First-principles data

Formula  System  Method  Remark  Result
HCHO adsorbed on Ir(111) precovered with 1.9 hfac per nm²  1.61 nm² cell, hfac: hexafluoroacetylacetonate  r2SCAN+rVV10//rev-vdW-DF2  the same calculation in rev-vdW-DF2 missed its lab check on clean surfaces  adsorption energy E_ads (negative = bound) -1.31 eV
Cu(P(CH3)3)(acac) adsorbed on Al-terminated θ-CuAl2(001) precovered with 2.7 CH3CH(CH2)CH3 per nm²  1.83 nm² cell, acac: acetylacetonate  r2SCAN+rVV10//rev-vdW-DF2  the same calculation in rev-vdW-DF2 missed its lab check on clean surfaces; the surface itself rearranges; a bond is so stretched that an adsorbate may be little more than its pieces; the layer rearranges into a higher form than its reference, and a lower one may exist; an adsorbed state may be short-lived; it may split as it lands; the search may have missed a lower arrangement of the layer  adsorption energy E_ads (negative = bound) -4.19 eV; adsorption energy penalty vs. the clean surface (positive = weaker binding) -0.22 eV
Al(dmap)Cl2 adsorbed on Al-terminated NiAl(100)  dmap: 1-dimethylamino-2-propoxide  optB88-vdW//rev-vdW-DF2  the same calculation in rev-vdW-DF2 missed its lab check  adsorption energy E_ads (negative = bound) -2.69 eV; formation energy from Al(s), CH₄(g), H₂O(g), NH₃(g), HCl(g) and H₂(g) -2.56 eV
CH₃ on Ru(101̄5) precovered with C10H14 (p-cymene) at 0.6 per nm²  1.69 nm² cell, cymene: p-cymene  optB88-vdW//rev-vdW-DF2  the same calculation in rev-vdW-DF2 missed its lab check on clean surfaces; the search may have missed a lower arrangement of the layer  adsorption energy E_ads (negative = bound) -2.53 eV
CH3CH2I adsorbed on Mo(110) precovered with 10.7 CO per nm²  1.12 nm² cell  r2SCAN+rVV10//rev-vdW-DF2  the same calculation in rev-vdW-DF2 missed its lab check on clean surfaces  adsorption energy E_ads (negative = bound) -0.66 eV; adsorption energy penalty vs. the clean surface (positive = weaker binding) 0.89 eV